Computed values

## amorphous indium gallium zinc oxide with an atomic ratio of In:Ga:Zn = 1:3:6, Zn atom (with a share of the trapped electrons; neighbours O at 1.95, 2.00 and 2.02 Å; nearest metal Zn at 2.62 Å; 1.8 Å from the defect) at an O vacancy (charge 0; the missing O was bonded to 4 Zn; nearest metals Zn at 1.6 Å, Zn at 1.7 Å, Zn at 1.8 Å, Zn at 1.9 Å and Zn at 2.7 Å)
LAK on r2SCAN geometries results
remark: such values missed their lab check; a learned potential made the glass
⁶⁷Zn quadrupolar coupling constant C_Q: 15.1 MHz
quadrupolar asymmetry: 0.61

## amorphous In-Ga-Zn oxide (In:Ga:Zn = 1:1:4), Zn atom (bonded to 4 O; 3.20 Å from the defect) at interstitial H (charge -1; as a hydroxyl; nearest metals In at 2.5 Å, Zn at 2.7 Å, Zn at 2.7 Å, Zn at 2.7 Å and Zn at 2.7 Å)
HSE06 on r2SCAN geometries results
remark: such values missed their lab check; a learned potential made the glass; metals trap two of the electrons, and in HSE06 such forms are almost never as stable as charge +1; includes a lasting rearrangement of the glass
⁶⁷Zn quadrupolar coupling constant C_Q: 15.3 MHz

## amorphous InGaZnO4 (cooled at 3 K/ps), Zn atom (bonded to 4 O; to 5 O without the defect; 3.54 Å from the defect) at interstitial H (charge -1; as a hydroxyl; nearest metals Ga at 2.4 Å, Zn at 2.6 Å, Ga at 2.6 Å, In at 2.7 Å and In at 2.9 Å)
LAK on r2SCAN geometries results
remark: such values missed their lab check; a learned potential made the glass; metals trap two of the electrons, and in HSE06 such forms are almost never as stable as charge +1; includes a lasting rearrangement of the glass
⁶⁷Zn quadrupolar coupling constant C_Q: 18.5 MHz

## amorphous indium gallium zinc oxide with an atomic ratio of In:Ga:Zn = 2:1:1, Zn atom (bonded to 5 O; 3.41 Å from the defect) at interstitial H (charge -1; as H on metal; nearest metals Ga at 1.7 Å, Ga at 1.7 Å, Ga at 2.8 Å, Ga at 3.1 Å and Zn at 3.3 Å)
LAK on r2SCAN geometries results
remark: such values missed their lab check; a learned potential made the glass; usually not the lowest form at this charge
⁶⁷Zn quadrupolar coupling constant C_Q: -39.5 MHz

## amorphous indium gallium zinc oxide with an atomic ratio of In:Ga:Zn = 5:1:6, Zn atom (bonded to 4 O at 1.93 to 2.11 Å), defect-free, quenched sample 2
HSE06 on r2SCAN geometries results
remark: such values missed their lab check; a learned potential made the glass
⁶⁷Zn quadrupolar coupling constant C_Q: -22.5 MHz

## amorphous In-Zn oxide (In:Zn = 1:3), Zn atom (bonded to 4 O at 1.92 to 2.03 Å), defect-free, quenched sample 1
r2SCAN with semicore states results
remark: such values missed their lab check; a learned potential made the glass
⁶⁷Zn quadrupolar coupling constant C_Q: -15.0 MHz

## amorphous indium gallium zinc oxide with an atomic ratio of In:Ga:Zn = 4:2:3, Zn atom (bonded to 4 O and 1 H; to 4 O without the defect; 1.82 Å from the defect) at interstitial H (charge -1; as H on metal; nearest metals In at 1.8 Å, Zn at 1.8 Å, Ga at 2.8 Å, In at 2.9 Å and Zn at 3.0 Å)
r²SCAN results
remark: such values missed their lab check; a learned potential made the glass; usually not the lowest form at this charge
⁶⁷Zn quadrupolar coupling constant C_Q: 20.5 MHz
quadrupolar asymmetry: 0.55

## amorphous Ga-Zn oxide (Ga:Zn = 2:1), Zn atom (bonded to 4 O at 1.91 to 2.11 Å), defect-free, quenched sample 2
LAK on r2SCAN geometries results
remark: such values missed their lab check; a learned potential made the glass
⁶⁷Zn quadrupolar coupling constant C_Q: 21.6 MHz